vdW-DF-C09 predicts that YSbO3 in R3m has a formation energy from the elements of -2.52 eV/atom.